Calculated properties

We ran rev-vdW-DF2 on triclinic SnPtTe3S in P1 and found that its R at 589 nm is 53.58 %, its 589 nm refractive index is 3.773, its absorption index k at 589 nm is 3.119, its 193 nm refractive index is 1.172 and its absorption index k at 193 nm is 1.944.
When Be substituting for Ge in hexagonal-diamond Ge in P63/mmc (2.78% Be) is calculated with GGA-PBEsol, the R at 589 nm is 47.11 %, the 589 nm refractive index is 5.008, the absorption index k at 589 nm is 1.333, the 193 nm refractive index is 0.824 and the absorption index k at 193 nm is 2.386.
We ran TM on hexagonal ScPdSn in P-62m and found that its R at 589 nm is 52.52 %, its 589 nm refractive index is 3.731, its absorption index k at 589 nm is 3.009, its 193 nm refractive index is 1.244 and its absorption index k at 193 nm is 2.116.
When tetragonal Sn2SeTe in I41/amd is calculated with v2-sregTM, the R at 589 nm is 69.56 %, the 589 nm refractive index is 4.051, the absorption index k at 589 nm is 5.266, the 193 nm refractive index is 1.310 and the absorption index k at 193 nm is 1.954.
We ran HSE06+BSE on monoclinic NaAgAlBS4 in C2 and found that its R at 589 nm is 18.47 % and its 589 nm refractive index is 2.507.
We ran MS-PBEl on ZrMo2 Laves phase and found that its R at 589 nm is 65.10 %, its 589 nm refractive index is 4.297, its absorption index k at 589 nm is 4.603, its 193 nm refractive index is 1.050 and its absorption index k at 193 nm is 2.832.
When tetragonal Zr8Ga2BC in P422 is calculated with GGA-PBEsol, the R at 589 nm is 54.99 %, the 589 nm refractive index is 2.562, the absorption index k at 589 nm is 3.175, the 193 nm refractive index is 1.846 and the absorption index k at 193 nm is 2.574.
We ran r²SCAN on orthorhombic HfRh3In2 in Cmmm and found that its R at 589 nm is 44.88 %, its 589 nm refractive index is 3.356, its absorption index k at 589 nm is 2.319, its 193 nm refractive index is 1.883 and its absorption index k at 193 nm is 2.082.
We ran r²SCAN on orthorhombic BaSr3O8 in Pmm2 and found that its R at 589 nm is 7.195 %, its 589 nm refractive index is 1.733, its absorption index k at 589 nm is 0.000, its 193 nm refractive index is 1.972 and its absorption index k at 193 nm is 0.149.
We ran GGA-PBEsol on Sn11Si in C2 and found that its R at 589 nm is 68.31 %, its 589 nm refractive index is 4.003, its absorption index k at 589 nm is 5.050, its 193 nm refractive index is 0.465 and its absorption index k at 193 nm is 2.119.
When the point defect C(i)^0 in tetragonal FeGe2 in P42/mnm (supercell of 24 atoms) is calculated with DFT-LDA (remark: doubtful: the moment doesn't fit the electron count, so bands are partly filled on this k-mesh), the R at 589 nm is 46.23 %, the 589 nm refractive index is 4.582, the absorption index k at 589 nm is 1.711, the 193 nm refractive index is 1.252 and the absorption index k at 193 nm is 2.614.
When NiPd2Si4 in C2/m is calculated with GGA-PBEsol, the R at 589 nm is 55.18 %, the 589 nm refractive index is 3.281, the absorption index k at 589 nm is 3.310, the 193 nm refractive index is 1.496 and the absorption index k at 193 nm is 2.340.